SSn2Te in Pm (+1.5% (010) biaxial strain, out-of-plane dimension fixed) was studied in DFT-PBE, where its ΔE vs. the undeformed cell equals 2.041 meV per atom and its avg. in-plane stress (+ = tension) equals 0.593 GPa.
Co7Ge7PtSi in Cm ((010)-plane biaxial strain: -2%) was studied in r2SCAN+rVV10, where its ΔE vs. the undeformed cell equals 7.301 meV per atom and its avg. in-plane stress (+ = tension) equals -3.996 GPa.
Within DFT-PBEsol, a two-dimensional crystal of InS (indium monosulfide) (+1.5% in-plane biaxial strain) is found to have a ΔE vs. the undeformed cell of 3.381 meV per atom and an average in-plane stress (tensile positive) of 1.148 N/m.
TaP (tantalum phosphide) in I4_1md (+3.38% [100]/[001] shear strain) was studied in DFT-r2SCAN, where its ΔE vs. the undeformed cell equals 6.279 meV per atom and its shear stress component equals 3.898 GPa.
In3Li2PbSn2 in Pmmm ((001)-plane biaxial strain: +1.5%) was studied in DFT-PBE (remark: doubtful), where its ΔE vs. the undeformed cell equals 1.046 meV per atom.
Al2SSe in P-6m2 ((0001)-plane biaxial strain: +1.5%) was studied in MACE-MPA-0+D3(BJ) (machine-learned potential), where its ΔE vs. the undeformed cell equals 3.748 meV per atom and its avg. in-plane stress (+ = tension) equals 1.672 GPa.
vacancy-ordered double perovskite cesium hafnium iodide ((110)-plane biaxial strain: +2%) was studied in PET-OMAD-S (machine-learned potential), where its ΔE vs. the undeformed cell equals 2.150 meV per atom and its avg. in-plane stress (+ = tension) equals 0.406 GPa.
SeTeZn2 in R3m (uniaxial ε_[0001] = +3%, ε⊥ = 0) was studied in Stillinger-Weber (force field), where its ΔE vs. the undeformed cell equals 8.337 meV per atom and its uniaxial stress (tension positive) equals 3.413 GPa.
Within DFT-PBE, In4NP2Sb in P-4m2 (+2.25% shear strain between [001] and [100]) is found to have a ΔE vs. the undeformed cell of 1.288 meV per atom and a shear stress component of 0.717 GPa.
CoNi2Si6 in I4/mmm ((110)-plane biaxial strain: +0.5%) was studied in GFN1-xTB (tight binding) (remark: doubtful: it relaxed to a cell whose proportions differ from the given one's by over 8%), where its ΔE vs. the undeformed cell equals 0.154 meV per atom and its avg. in-plane stress (+ = tension) equals 0.508 GPa.
K2NaAlF6 (dipotassium sodium hexafluoroaluminate) in Fm-3m ((111)-plane biaxial strain: -2%) was studied in DFT-r2SCAN, where its ΔE vs. the undeformed cell equals 3.621 meV per atom and its avg. in-plane stress (+ = tension) equals -2.261 GPa.
Ge2O8SiSn in P2/m (+1.12% [001]/[010] shear strain) was studied in PET-MAD-S 1.6 (machine-learned potential), where its ΔE vs. the undeformed cell equals 0.554 meV per atom and its shear stress component equals 1.649 GPa.
Within PET-OMAD-S+D3(BJ) (machine-learned potential), Cd4HgTe5 in I-4 (-1% biaxial strain in the (001) plane) is found to have a ΔE vs. the undeformed cell of 0.659 meV per atom and an avg. in-plane stress (+ = tension) of -0.335 GPa.
Within SevenNet-l3i5 (machine-learned potential), N2TiZr in P4/mmm ((110)-plane biaxial strain: -1%) is found to have a ΔE vs. the undeformed cell of 4.194 meV per atom and an avg. in-plane stress (+ = tension) of -6.193 GPa.
O4SiSn in Cmmm (+3.6% [100]/[001] shear strain) was studied in r2SCAN+D3(BJ) (remark: doubtful: it includes the strain energy of another functional's geometry), where its ΔE vs. the undeformed cell equals 8.152 meV per atom.
Within CHGNet 0.3.0 (machine-learned potential), PtNiGeSi in Pmn21 (+1.6% uniaxial strain along [001]) is found to have a ΔE vs. the undeformed cell of 0.621 meV per atom and a uniaxial stress (tension positive) of 0.895 GPa.
tetragonal barium peroxide (uniaxial ε_[110] = +3%, ε⊥ = 0) was studied in PET-OMat-S (machine-learned potential), where its ΔE vs. the undeformed cell equals 5.639 meV per atom and its uniaxial stress (tension positive) equals 3.252 GPa.
Within PBE+D3(BJ), F2HLi in R-3m ((0001)-plane biaxial strain: +2%) is found to have a ΔE vs. the undeformed cell of 1.716 meV per atom and an avg. in-plane stress (+ = tension) of 1.574 GPa.
O8Ti3Zr in C222 (uniaxially strained by -2.4% along [001]) was studied in PET-OMat-S (machine-learned potential), where its ΔE vs. the undeformed cell equals 3.091 meV per atom and its uniaxial stress (tension positive) equals -3.283 GPa.
Within PET-OMat-S (machine-learned potential), cubic STO in Pm-3m (uniaxially strained by +2% along [001]) is found to have a ΔE vs. the undeformed cell of 3.722 meV per atom and a uniaxial stress (tension positive) of 4.741 GPa.
ZnIn2 in I4/mcm (+1.6% uniaxial strain along [001]) was studied in PET-MAD-S 1.6 (machine-learned potential), where its ΔE vs. the undeformed cell equals 0.370 meV per atom and its uniaxial stress (tension positive) equals 0.329 GPa.
AgBiIn in Imm2 (uniaxially strained by +2% along [010]) was studied in DFT-r2SCAN (remark: doubtful), where its ΔE vs. the undeformed cell equals 0.724 meV per atom.
CaSO4 (calcium sulfate) in F-43m (uniaxially strained by -2% along [111]) was studied in PET-MAD-S 1.6 (machine-learned potential), where its ΔE vs. the undeformed cell equals 0.414 meV per atom and its uniaxial stress (tension positive) equals -0.303 GPa.
Within DFT-PBEsol, AsIn2P in P-4m2 (+1.6% (110) biaxial strain, out-of-plane dimension fixed) is found to have a ΔE vs. the undeformed cell of 4.537 meV per atom and an avg. in-plane stress (+ = tension) of 1.936 GPa.